Calculated properties

A surface O atom (bonded to 2 Hf, and to Si of the adsorbate; level with the adsorbate-free surface's top heavy atom) beside intact adsorbed SiH3(NiPr2) on bare, unpassivated (1̄11) surface of the monoclinic polymorph of HfO₂ (areal coverage of 0.76 per square nanometer) was studied in r2SCAN+rVV10 (remark: at best metastable, as a reacted form is lower), where its d_min(O–Hf) equals 2.06 angstrom, its longest O-Hf bond distance equals 2.13 angstrom and its surface–adsorbate O–Si bond length equals 1.78 angstrom.